Calculated properties

binary-encounter-Bethe (BEB) theory on Hartree-Fock orbitals with an ωB97M-V threshold predicts that gaseous OsO3 (name: osmium trioxide) (remark: not checked against measurements; Hartree-Fock's electronic state may differ from DFT's) has a rate coefficient for ionization by electron impact (Maxwell–Boltzmann distribution, k_BT_e = 2 eV) of 4.9e-17 m³/s, a rate coefficient for ionization by electron impact (Maxwell–Boltzmann distribution, k_BT_e = 3 eV) of 5.9e-16 m³/s, a rate coefficient for ionization by electron impact (Maxwell–Boltzmann distribution, k_BT_e = 5 eV) of 5.4e-15 m³/s and a rate coefficient for ionization by electron impact (Maxwell–Boltzmann distribution, k_BT_e = 10 eV) of 3.7e-14 m³/s. binary-encounter-Bethe (BEB) theory on Hartree-Fock orbitals with an ωB97M-V threshold gives gaseous Zn(tBu) (name: (tert-butyl)zinc) (remark: not checked against measurements) a rate coefficient for ionization by electron impact (Maxwell–Boltzmann distribution, k_BT_e = 2 eV) of 1.1e-15 m³/s, a rate coefficient for ionization by electron impact (Maxwell–Boltzmann distribution, k_BT_e = 3 eV) of 5.3e-15 m³/s, a rate coefficient for ionization by electron impact (Maxwell–Boltzmann distribution, k_BT_e = 5 eV) of 2.5e-14 m³/s and a rate coefficient for ionization by electron impact (Maxwell–Boltzmann distribution, k_BT_e = 10 eV) of 1.1e-13 m³/s. binary-encounter-Bethe (BEB) theory on Hartree-Fock orbitals with an ωB97M-V threshold gives gaseous BH(OEt) (name: ethoxohydridoboron) (remark: not checked against measurements) a rate coefficient for ionization by electron impact (Maxwell–Boltzmann distribution, k_BT_e = 2 eV) of 3.4e-16 m³/s, a rate coefficient for ionization by electron impact (Maxwell–Boltzmann distribution, k_BT_e = 3 eV) of 2e-15 m³/s, a rate coefficient for ionization by electron impact (Maxwell–Boltzmann distribution, k_BT_e = 5 eV) of 1.1e-14 m³/s and a rate coefficient for ionization by electron impact (Maxwell–Boltzmann distribution, k_BT_e = 10 eV) of 5.8e-14 m³/s. binary-encounter-Bethe (BEB) theory on Hartree-Fock orbitals with an ωB97M-V threshold predicts that gaseous tBuCHO (name: 2,2-dimethylpropanal) (remark: not checked against measurements) has a rate coefficient for ionization by electron impact (Maxwell–Boltzmann distribution, k_BT_e = 2 eV) of 1.7e-16 m³/s, a rate coefficient for ionization by electron impact (Maxwell–Boltzmann distribution, k_BT_e = 3 eV) of 1.6e-15 m³/s, a rate coefficient for ionization by electron impact (Maxwell–Boltzmann distribution, k_BT_e = 5 eV) of 1.3e-14 m³/s and a rate coefficient for ionization by electron impact (Maxwell–Boltzmann distribution, k_BT_e = 10 eV) of 7.8e-14 m³/s. binary-encounter-Bethe (BEB) theory on Hartree-Fock orbitals with an ωB97M-V threshold gives gaseous P(NMe2)3 (name: tris(dimethylamino)phosphine) (remark: not checked against measurements) a rate coefficient for ionization by electron impact (Maxwell–Boltzmann distribution, k_BT_e = 2 eV) of 9.9e-16 m³/s, a rate coefficient for ionization by electron impact (Maxwell–Boltzmann distribution, k_BT_e = 3 eV) of 6.2e-15 m³/s, a rate coefficient for ionization by electron impact (Maxwell–Boltzmann distribution, k_BT_e = 5 eV) of 3.6e-14 m³/s and a rate coefficient for ionization by electron impact (Maxwell–Boltzmann distribution, k_BT_e = 10 eV) of 1.8e-13 m³/s. binary-encounter-Bethe (BEB) theory on Hartree-Fock orbitals with an ωB97M-V threshold predicts that gaseous GeCl(NH2)3 (name: triaminochlorogermane) (remark: not checked against measurements) has a rate coefficient for ionization by electron impact (Maxwell–Boltzmann distribution, k_BT_e = 2 eV) of 2.5e-16 m³/s, a rate coefficient for ionization by electron impact (Maxwell–Boltzmann distribution, k_BT_e = 3 eV) of 2.3e-15 m³/s, a rate coefficient for ionization by electron impact (Maxwell–Boltzmann distribution, k_BT_e = 5 eV) of 1.6e-14 m³/s and a rate coefficient for ionization by electron impact (Maxwell–Boltzmann distribution, k_BT_e = 10 eV) of 8.7e-14 m³/s. binary-encounter-Bethe (BEB) theory on Hartree-Fock orbitals with an ωB97M-V threshold predicts that gaseous AlH(OH2) (name: aquahydridoaluminium) (remark: not checked against measurements; a structure keeps a stray imaginary mode) has a rate coefficient for ionization by electron impact (Maxwell–Boltzmann distribution, k_BT_e = 2 eV) of 1.6e-15 m³/s, a rate coefficient for ionization by electron impact (Maxwell–Boltzmann distribution, k_BT_e = 3 eV) of 7e-15 m³/s, a rate coefficient for ionization by electron impact (Maxwell–Boltzmann distribution, k_BT_e = 5 eV) of 2.6e-14 m³/s and a rate coefficient for ionization by electron impact (Maxwell–Boltzmann distribution, k_BT_e = 10 eV) of 8.3e-14 m³/s. binary-encounter-Bethe (BEB) theory on Hartree-Fock orbitals with an ωB97M-V threshold predicts that gaseous SiCl3(OAc) (name: (acetato)trichlorosilane) (remark: not checked against measurements) has a rate coefficient for ionization by electron impact (Maxwell–Boltzmann distribution, k_BT_e = 2 eV) of 1.8e-16 m³/s, a rate coefficient for ionization by electron impact (Maxwell–Boltzmann distribution, k_BT_e = 3 eV) of 2e-15 m³/s, a rate coefficient for ionization by electron impact (Maxwell–Boltzmann distribution, k_BT_e = 5 eV) of 1.6e-14 m³/s and a rate coefficient for ionization by electron impact (Maxwell–Boltzmann distribution, k_BT_e = 10 eV) of 1e-13 m³/s.